Simulation summary

amorphous In-Ga mixed oxide with a molar In-to-Ga ratio of 1:5, Ga atom (bonded to 4 O; to 5 O without the defect; 3.89 Å from the defect) at an O vacancy holding two H (charge 0; as two H on metals; the missing O was bonded to 3 Ga; nearest metals Ga at 2.0 Å, Ga at 2.1 Å, Ga at 2.5 Å, Ga at 3.4 Å and In at 3.5 Å) by r²SCAN (remark: not checked against measurements; a learned potential made the glass; with the core hole its sign may differ) → Ga 1s binding energy shift without final-state effects, relative to the Ga average in the defect-free film 0.28 eV, initial-state Ga 1s core-level shift (CLS) from the same atom's binding energy in the pristine structure 0.11 eV
amorphous mixed oxide of indium, gallium and zinc in the atomic proportions 1:4:1, Ga atom (neighbours O at 1.86, 1.86, 1.86 and 1.87 Å; nearest metal Ga at 2.86 Å; 2.34 Å from the defect) at an O vacancy (charge +2; the missing O was bonded to 1 In and 3 Ga; nearest metals Ga at 2.1 Å, Ga at 2.2 Å, Ga at 2.3 Å, In at 2.5 Å and Ga at 3.1 Å) by r²SCAN (remark: not checked against measurements; a learned potential made the glass; includes a lasting rearrangement of the glass; without the cell's charged background, about 0.2 eV higher per unit of positive charge; with the core hole its sign may differ) → Ga 1s binding energy shift without final-state effects, relative to the Ga average in the defect-free film 0.49 eV, initial-state Ga 1s core-level shift (CLS) from the same atom's binding energy in the pristine structure 0.36 eV
amorphous Ga2O3, Ga atom (bonded to 4 O; to 5 O without the defect; 2.36 Å from the defect) at an O vacancy (charge +2; the missing O was bonded to 3 Ga; nearest metals Ga at 2.4 Å, Ga at 2.5 Å, Ga at 2.7 Å, Ga at 3.1 Å and Ga at 3.7 Å) by r²SCAN (remark: not checked against measurements; a learned potential made the glass; includes a lasting rearrangement of the glass; without the cell's charged background, about 0.2 eV higher per unit of positive charge; with the core hole its sign may differ) → Ga 1s binding energy shift without final-state effects, relative to the Ga average in the defect-free film 0.64 eV, initial-state Ga 1s core-level shift (CLS) from the same atom's binding energy in the pristine structure 0.52 eV
amorphous Ga-Zn mixed oxide with a molar Ga-to-Zn ratio of 2:1, Ga atom (bonded to 4 O; 3.94 Å from the defect) at interstitial H (charge +1; as a hydroxyl; nearest metals Ga at 2.3 Å, Zn at 2.4 Å, Ga at 2.5 Å, Ga at 2.5 Å and Zn at 2.6 Å) by r²SCAN (remark: not checked against measurements; a learned potential made the glass; without the cell's charged background, about 0.2 eV higher per unit of positive charge; with the core hole its sign may differ) → Ga 1s binding energy shift without final-state effects, relative to the Ga average in the defect-free film 0.25 eV, initial-state Ga 1s core-level shift (CLS) from the same atom's binding energy in the pristine structure 0.17 eV
amorphous mixed oxide of indium, gallium and zinc in the atomic proportions 3:2:1, Ga atom (bonded to 4 O; to 5 O without the defect; 3.34 Å from the defect) at an O vacancy (charge 0; the missing O was bonded to 1 In, 1 Ga and 1 Zn; nearest metals Zn at 2.1 Å, In at 2.3 Å, Ga at 2.5 Å, Ga at 2.6 Å and Zn at 3.2 Å) by r²SCAN (remark: not checked against measurements; a learned potential made the glass; with the core hole its sign may differ) → Ga 1s binding energy shift without final-state effects, relative to the Ga average in the defect-free film -0.11 eV, initial-state Ga 1s core-level shift (CLS) from the same atom's binding energy in the pristine structure -0.13 eV
amorphous mixed oxide of indium, gallium and zinc in the atomic proportions 1:1:2, Ga atom (neighbours O at 1.83, 1.86 and 1.88 Å; H at 1.61 Å; nearest metal Ga at 3.05 Å; 1.61 Å from the defect) at an O vacancy holding two H (charge 0; as two H on metals; the missing O was bonded to 1 Ga and 2 Zn; nearest metals Ga at 1.9 Å, Zn at 1.9 Å, Zn at 2.1 Å, Zn at 3.1 Å and Ga at 3.3 Å) by r²SCAN (remark: not checked against measurements; a learned potential made the glass; with the core hole its sign may differ) → Ga 1s binding energy shift without final-state effects, relative to the Ga average in the defect-free film 0.36 eV, initial-state Ga 1s core-level shift (CLS) from the same atom's binding energy in the pristine structure 0.47 eV
amorphous Ga-Zn mixed oxide with a molar Ga-to-Zn ratio of 5:1, Ga atom (bonded to 5 O; 3.47 Å from the defect) at an O vacancy with one H 2.0 Å away (charge -1; as H on metal; the missing O was bonded to 3 Ga; the metals nearest to the vacant site are Ga at 1.2 Å, Ga at 1.5 Å, Ga at 2.9 Å, Ga at 3.3 Å and Ga at 3.5 Å) by r²SCAN (remark: not checked against measurements; a learned potential made the glass; metals trap two of the electrons; includes a lasting rearrangement of the glass; without the cell's charged background, about 0.2 eV higher per unit of positive charge; with the core hole its sign may differ) → Ga 1s binding energy shift without final-state effects, relative to the Ga average in the defect-free film -0.12 eV, initial-state Ga 1s core-level shift (CLS) from the same atom's binding energy in the pristine structure 0.42 eV
amorphous In-Ga-Zn oxide (In:Ga:Zn = 2:3:1), Ga atom (bonded to 4 O; to 5 O without the defect; 3.30 Å from the defect) at interstitial H (charge -1; as a hydroxyl; nearest metals Ga at 2.3 Å, Zn at 2.5 Å, In at 2.6 Å, Ga at 3.1 Å and In at 3.1 Å) by r²SCAN (remark: not checked against measurements; a learned potential made the glass; metals trap two of the electrons, and in HSE06 such forms are almost never as stable as charge +1; includes a lasting rearrangement of the glass; without the cell's charged background, about 0.2 eV higher per unit of positive charge; with the core hole its sign may differ) → Ga 1s binding energy shift without final-state effects, relative to the Ga average in the defect-free film 0.17 eV, initial-state Ga 1s core-level shift (CLS) from the same atom's binding energy in the pristine structure 0.06 eV
amorphous In-Ga mixed oxide with a molar In-to-Ga ratio of 1:2, Ga atom (bonded to 5 O; 3.33 Å from the defect) (the higher in shift of 2 such) at interstitial H (charge +1; as a hydroxyl; nearest metals Ga at 2.3 Å, Ga at 2.5 Å, Ga at 2.6 Å, In at 2.8 Å and In at 2.9 Å) by r²SCAN (remark: not checked against measurements; a learned potential made the glass; without the cell's charged background, about 0.2 eV higher per unit of positive charge; with the core hole its sign may differ) → Ga 1s binding energy shift without final-state effects, relative to the Ga average in the defect-free film 0.27 eV, initial-state Ga 1s core-level shift (CLS) from the same atom's binding energy in the pristine structure 0.05 eV
amorphous mixed oxide of indium, gallium and zinc in the atomic proportions 2:1:2, Ga atom (bonded to 4 O; 3.76 Å from the defect) at interstitial H (charge +1; as a hydroxyl; nearest metals In at 2.5 Å, In at 2.5 Å, In at 2.7 Å, Zn at 3.0 Å and In at 3.3 Å) by r²SCAN (remark: not checked against measurements; a learned potential made the glass; without the cell's charged background, about 0.2 eV higher per unit of positive charge; with the core hole its sign may differ) → Ga 1s binding energy shift without final-state effects, relative to the Ga average in the defect-free film -0.13 eV, initial-state Ga 1s core-level shift (CLS) from the same atom's binding energy in the pristine structure -0.04 eV
amorphous In-Ga mixed oxide with a molar In-to-Ga ratio of 1:1, Ga atom (bonded to 4 O; 3.23 Å from the defect) at interstitial H (charge -1; as H on metal; nearest metals In at 1.8 Å, Ga at 2.9 Å, Ga at 3.0 Å, Ga at 3.2 Å and Ga at 3.3 Å) by r²SCAN (remark: not checked against measurements; a learned potential made the glass; usually not the lowest form at this charge; without the cell's charged background, about 0.2 eV higher per unit of positive charge; with the core hole its sign may differ) → Ga 1s binding energy shift without final-state effects, relative to the Ga average in the defect-free film 0.01 eV, initial-state Ga 1s core-level shift (CLS) from the same atom's binding energy in the pristine structure -0.23 eV
amorphous In-Ga oxide (In:Ga = 3:1), Ga atom (bonded to 4 O; 3.34 Å from the defect) at an O vacancy (charge +2; the missing O was bonded to 3 In and 1 Ga; nearest metals In at 2.1 Å, Ga at 2.4 Å, In at 2.5 Å, In at 2.7 Å and Ga at 3.3 Å) by r²SCAN (remark: not checked against measurements; a learned potential made the glass; without the cell's charged background, about 0.2 eV higher per unit of positive charge; with the core hole its sign may differ) → Ga 1s binding energy shift without final-state effects, relative to the Ga average in the defect-free film -0.11 eV, initial-state Ga 1s core-level shift (CLS) from the same atom's binding energy in the pristine structure 0.02 eV
amorphous mixed oxide of indium, gallium and zinc in the atomic proportions 1:2:1, Ga atom (bonded to 5 O; 3.64 Å from the defect) at an O vacancy (charge 0; the missing O was bonded to 1 In and 2 Ga; nearest metals Ga at 1.6 Å, In at 1.9 Å, Ga at 2.4 Å, Zn at 2.8 Å and In at 3.6 Å) by r²SCAN (remark: not checked against measurements; a learned potential made the glass; with the core hole its sign may differ) → Ga 1s binding energy shift without final-state effects, relative to the Ga average in the defect-free film -0.42 eV, initial-state Ga 1s core-level shift (CLS) from the same atom's binding energy in the pristine structure -0.11 eV
amorphous-phase InGaZnO4, Ga atom (neighbours O at 1.83, 1.90 and 1.91 Å; H at 1.52 Å; nearest metal Zn at 2.85 Å; 1.52 Å from the defect) at an O vacancy holding one H (charge -1; as H on metal; the missing O was bonded to 1 In, 1 Ga and 1 Zn; nearest metals Zn at 1.7 Å, In at 1.9 Å, Ga at 2.3 Å, Ga at 2.6 Å and Ga at 3.1 Å) by r²SCAN (remark: not checked against measurements; a learned potential made the glass; it may ionize in a larger cell; metals trap two of the electrons, and in HSE06 such forms are almost never as stable as charge +1; without the cell's charged background, about 0.2 eV higher per unit of positive charge; with the core hole its sign may differ) → Ga 1s binding energy shift without final-state effects, relative to the Ga average in the defect-free film -0.19 eV, initial-state Ga 1s core-level shift (CLS) from the same atom's binding energy in the pristine structure -0.18 eV
amorphous In-Ga mixed oxide with a molar In-to-Ga ratio of 2:1, Ga atom (with a share of the trapped electrons; neighbours O at 1.86, 1.87 and 1.99 Å; nearest metal In at 2.64 Å; 4.09 Å from the defect) at interstitial H (charge -1; as a hydroxyl; nearest metals In at 2.5 Å, Ga at 2.6 Å, In at 2.6 Å, In at 2.7 Å and In at 3.3 Å) by r²SCAN (remark: not checked against measurements; a learned potential made the glass; metals trap two of the electrons, and in HSE06 such forms are almost never as stable as charge +1; without the cell's charged background, about 0.2 eV higher per unit of positive charge; with the core hole its sign may differ) → Ga 1s binding energy shift without final-state effects, relative to the Ga average in the defect-free film -0.31 eV, initial-state Ga 1s core-level shift (CLS) from the same atom's binding energy in the pristine structure -0.13 eV
amorphous mixed oxide of indium, gallium and zinc in the atomic proportions 2:1:1, Ga atom (bonded to 4 O; 3.68 Å from the defect) at interstitial H (charge -1; as H on metal; nearest metals In at 1.8 Å, In at 1.9 Å, Zn at 2.7 Å, Zn at 3.0 Å and In at 3.2 Å) by r²SCAN (remark: not checked against measurements; a learned potential made the glass; usually not the lowest form at this charge; without the cell's charged background, about 0.2 eV higher per unit of positive charge; with the core hole its sign may differ) → Ga 1s binding energy shift without final-state effects, relative to the Ga average in the defect-free film 0.06 eV, initial-state Ga 1s core-level shift (CLS) from the same atom's binding energy in the pristine structure 0.01 eV
amorphous mixed oxide of indium, gallium and zinc in the atomic proportions 1:3:2, Ga atom (bonded to 4 O; 3.03 Å from the defect) at an O vacancy holding one H (charge +1; as H on metal; the missing O was bonded to 2 In, 1 Ga and 1 Zn; nearest metals In at 2.0 Å, Zn at 2.1 Å, In at 2.4 Å, Ga at 3.0 Å and Ga at 3.3 Å) by r²SCAN (remark: not checked against measurements; a learned potential made the glass; without the cell's charged background, about 0.2 eV higher per unit of positive charge; with the core hole its sign may differ) → Ga 1s binding energy shift without final-state effects, relative to the Ga average in the defect-free film 0.84 eV, initial-state Ga 1s core-level shift (CLS) from the same atom's binding energy in the pristine structure 0.65 eV
amorphous Ga-Zn mixed oxide with a molar Ga-to-Zn ratio of 1:1, Ga atom (bonded to 4 O; 3.79 Å from the defect) at an O vacancy holding two H (charge +2; as one H on metal and a hydroxyl; the missing O was bonded to 2 Ga and 1 Zn; nearest metals Ga at 1.9 Å, Ga at 1.9 Å, Ga at 3.5 Å, Zn at 3.8 Å and Ga at 3.8 Å) by r²SCAN (remark: not checked against measurements; a learned potential made the glass; includes a lasting rearrangement of the glass; without the cell's charged background, about 0.2 eV higher per unit of positive charge; with the core hole its sign may differ) → Ga 1s binding energy shift without final-state effects, relative to the Ga average in the defect-free film -0.12 eV, initial-state Ga 1s core-level shift (CLS) from the same atom's binding energy in the pristine structure -0.22 eV
amorphous In-Ga-Zn oxide (In:Ga:Zn = 4:1:1), Ga atom (neighbours O at 1.83, 1.84 and 1.91 Å; H at 1.57 Å; nearest metal Ga at 2.98 Å; 1.57 Å from the defect) at an O vacancy with one H 3.5 Å away (charge -1; as H on metal; the missing O was bonded to 2 In and 1 Ga; the metals nearest to the vacant site are In at 1.7 Å, In at 1.8 Å, In at 2.1 Å, In at 3.0 Å and In at 3.6 Å) by r²SCAN (remark: not checked against measurements; a learned potential made the glass; it may ionize in a larger cell; metals trap two of the electrons, and in HSE06 such forms are almost never as stable as charge +1; without the cell's charged background, about 0.2 eV higher per unit of positive charge; with the core hole its sign may differ) → Ga 1s binding energy shift without final-state effects, relative to the Ga average in the defect-free film -0.02 eV, initial-state Ga 1s core-level shift (CLS) from the same atom's binding energy in the pristine structure 0.14 eV
amorphous Ga-Zn mixed oxide with a molar Ga-to-Zn ratio of 1:2, Ga atom (neighbours O at 1.80, 1.84 and 1.85 Å; H at 1.68 Å; nearest metal Zn at 2.93 Å; 1.68 Å from the defect) at an O vacancy holding one H (charge +1; as H on metal; the missing O was bonded to 1 Ga and 2 Zn; nearest metals Ga at 1.8 Å, Zn at 1.9 Å, Zn at 2.6 Å, Zn at 3.4 Å and Ga at 3.4 Å) by r²SCAN (remark: not checked against measurements; a learned potential made the glass; without the cell's charged background, about 0.2 eV higher per unit of positive charge; with the core hole its sign may differ) → Ga 1s binding energy shift without final-state effects, relative to the Ga average in the defect-free film 0.30 eV, initial-state Ga 1s core-level shift (CLS) from the same atom's binding energy in the pristine structure 0.77 eV
amorphous mixed oxide of indium, gallium and zinc in the atomic proportions 1:1:4, Ga atom (bonded to 4 O; 3.71 Å from the defect) at an O vacancy (charge 0; the missing O was bonded to 1 Ga and 2 Zn; nearest metals Ga at 1.5 Å, Zn at 1.7 Å, Zn at 2.2 Å, Zn at 3.1 Å and Zn at 3.2 Å) by r²SCAN (remark: not checked against measurements; a learned potential made the glass; with the core hole its sign may differ) → Ga 1s binding energy shift without final-state effects, relative to the Ga average in the defect-free film 0.29 eV, initial-state Ga 1s core-level shift (CLS) from the same atom's binding energy in the pristine structure 0.12 eV